r2SCAN-D4//ωB97X-D3(BJ) predicts that the inelastic electron–Co₂(CO)₈ collision yielding the cation Co(CO)₄⁺ and the anion Co(CO)₄⁻ in the gas phase (remark: not checked against measurements; a ground state's spin is unsure) has a thermochemical threshold energy at 0 K of 6.38 eV.
non-spin-polarized r2SCAN+rVV10//rev-vdW-DF2 gives cyclo[CCH(O)CHCHCHCH]* + * → cyclo[CCCH(O)CHCHCH]* + H* over Ru(10-11) (remark: the same calculation in rev-vdW-DF2 missed its lab check; these minima needn't be the lowest) a forward barrier from the local minimum just before the transition state of 0.504 eV and a reverse barrier from the local minimum just after the transition state of 0.492 eV.